DFT results

With harmonic transition-state theory on optB88-vdW//rev-vdW-DF2, we obtain for the reaction N2H4* + Cl* → NH2NH* + HCl* on Mo(111) (remark: the same calculation in rev-vdW-DF2 missed its lab check on barriers; freeing the products takes more than this barrier; a reactant or product has no intact minimum) a log10 of the forward rate constant in s⁻¹ at 200 °C, per site at unit coverages of 0.4, a log10 of the forward rate constant in s⁻¹ at 300 °C, per site at unit coverages of 2.6 and a log10 of the forward rate constant in s⁻¹ at 400 °C, per site at unit coverages of 4.3.